Formula	System	Theory	Remark	Adsorption energy of the reacted state relative to the gas-phase molecule (negative if exothermic) [eV]
WCl5 adsorbed on the clean GaN(10-10) surface	coverage 1.01 per nm², reacted: split into WCl4 (on Ga and N) and Cl (on Ga), 1 W-Cl bond opened	rev-vdW-DF2//r²SCAN+rVV10	not checked against measurements; other products may be lower	-4.09
CF2 adsorbed on AlN(0001), with OH on three in four of the top Al atoms and H2O on the rest	coverage 1.00 per nm², reacted: CHF2 (with H from the surface, on O)	r²SCAN+rVV10	not checked against measurements; the slab has an unscreened polarization field; the surface is metastable, as it has a lower form; other products may be lower	-3.16
WF6/β-Si3N4(10-10) (clean surface)	coverage 0.76 per nm², reacted: split into WF4 (on N) and 2 × F (on Si), 2 W-F bonds opened	r²SCAN+rVV10	not checked against measurements; other products may be lower	-7.28
SiMe3Cl adsorbed on bare amorphous HfO2	coverage 0.84 per nm², reacted: split into SiC3H9 (on O) and Cl (on Hf), 1 Si-Cl bond opened	r²SCAN+rVV10	not checked against measurements; one small patch, and a learned potential made the glass; other products may be lower	-3.01
EtSH adsorbed on hydroxylated tetragonal SrTiO3(001), SrO-ended, with 3.3 OH that bridge two Sr and 3.3 lattice OH per nm²	coverage 0.83 per nm², reacted: split into C2H5S (on Sr) and H (on O), 1 S-H bond opened	ωB97M-V//r²SCAN+rVV10	not checked against measurements; the real surface's reconstruction is left out; the surface is metastable, as it has a lower form; other products may be lower	-1.23
Zr(NMe2)4 adsorbed on hydroxylated β-Ga2O3(010), with 5.8 terminal OH and 5.8 bridging OH per nm²	coverage 0.73 per nm², reacted: ZrC8H26N4 (with H2 from the surface, on O)	rev-vdW-DF2//r²SCAN+rVV10	not checked against measurements; other products may be lower	-2.96
Pt(MeCp)Me3 adsorbed on bare TiN(111), ending in Ti	coverage 1.08 per nm², reacted: split into PtC8H11 (on Ti), 2 × H (on Ti) and CH3 (on Ti), 4 Pt-C and 2 C-H bonds opened	rev-vdW-DF2	the same calculation in r2SCAN+rVV10 missed its lab check; other products may be lower	-10.09
SiMe3Cl adsorbed on bare tetragonal W2N(001), of the β-Mo2N type	coverage 0.68 per nm², reacted: split into SiCH3 (on W), 2 × CH3 (on W) and Cl (on W), 2 Si-C and 1 Si-Cl bonds opened	vdW-DF2	the same calculation in r2SCAN+rVV10 missed its lab check; the surface is metastable, as it has a lower form; other products may be lower	-2.28